compound; space group; system; method; remark; result; experimental value
GeSi₅; P3̄m1; substitutional antimony on the germanium site, 1/6 substitution; TPSS; doubtful: it includes the strain energy of another functional's geometry; substitution energy 1.17 eV; -
GeSiO₄; Pmn2₁; (100) surface plane, 7.0 Å thick film; HSE06@PBE; -; calculated bandgap energy 2.83 eV; -
CoNi₃; Cmmm; -; PBEsol; -; "N(E) within ~0.4 eV of E_F 1.331 states/eV per atom; near-E_F spin polarization -70.45 %; highest spin magnetic moment among all atomic sites 1.676 Bohr magnetons"; CoNi3 (Fm-3m): ordered moment = 1.9 μB (for Co, neutron diffraction)
LaMnRuSi₂; I4̄m2; (100) surface plane, 8.1 Å thick film; PET-OMat-S (machine-learned potential); -; surface formation energy 1.70 J m-2; -
Mg₃ZnIn₂; P6̄2m; -; PET-MAD-S 1.6 (machine-learned potential); -; "Hill shear modulus 16.49 GPa; VRH Young's modulus 44.46 GPa; VRH Poisson's ratio 0.348; polycrystalline longitudinal elastic wave velocity v_l 3.837 km s⁻¹; transverse wave speed c_T in a polycrystalline solid 1.854 km s⁻¹; Debye temperature Θ_D from the average sound velocity 224.1 K"; -
Mg₃H₂Cl₄; I4/mmm; (100) surface plane, 7.3 Å thick film; PBE+D3; -; E_vac − E_CBM 3.13 eV; -
CrFeCoSi; F4̄3m; (110) surface plane, 8.0 Å thick film; PBE; doubtful; net spin moment 1.03 μB/atom; -
rhombohedral LN; R3c; (112̄0) surface plane, 7.6 Å thick film; SevenNet-l3i5 (machine-learned potential); -; surface formation energy 0.94 J m-2; -
Ga₃AlP₂As₂; Cm; -; PBE; doubtful: it includes the strain energy of another functional's geometry; enthalpy of formation -0.43 eV atom⁻¹; -
PdNi; R3̄m; (112̄0) surface plane, 8.1 Å thick film; LDA; -; "N(E) within ~0.2 eV of E_F 1.880 states/eV per atom; near-E_F spin polarization -70.73 %; highest spin magnetic moment among all atomic sites 0.901 Bohr magnetons"; -
TiPtSiGe; Pmn2₁; (100) surface plane, 5.4 Å thick film; PBEsol; -; E_vac − E_F 4.58 eV; -
Tl₄Br₃Cl; Pm3̄m; -; MACE-MPA-0 (machine-learned potential); -; enthalpy of formation -1.03 eV atom⁻¹; -
cobalt monophosphide; Pnma; (100) surface plane, 12.5 Å thick film; PBEsol; -; N(E) within ~0.2 eV of E_F 0.582 states/eV per atom; -
LiNbO3-type ScFeO3; R3c; neutral Sc vacancy, 40-atom cell; PBE; -; "mean radial shift ⟨Δr⟩ of the defect's first neighbours (negative if inward) 0.144 Å; largest host-atom relaxation distance 0.271 Å"; -
NbW₃Se₈; Pmm2; neutral selenium-site vacancy (site 4 of 4), 24 atoms per supercell; r²SCAN+rVV10; -; "mean radial shift ⟨Δr⟩ of the defect's first neighbours (negative if inward) -0.188 Å; largest host-atom relaxation distance 0.256 Å"; -
KNa5Sb2; P3m1; -; LDA; -; "hole conductivity effective mass (directional harmonic mean) 0.604 m_0; energy of mixing ΔE_mix (reference states: Na₃Sb and K₃Sb, both in space group P63/mmc) 2.763 meV per atom"; -